[LDA on r²SCAN+rVV10 geometries] wurtzite AlN(0001) film sandwiched between O-terminated RuO2(101) electrodes under short-circuit conditions, 8 cation planes thick, rutile RuO2 strained to fit the film, single domain, polarized from bottom to top, with one N moved from the film's outermost layer into the electrode at the bottom interface, one per 50 Å², neutral cell (remark: not checked against measurements; an electrode reconstructed; the vacancy moved or changed its form; the defect may be spread over several sites): N transfer energy from the film into the electrode = -1.43 eV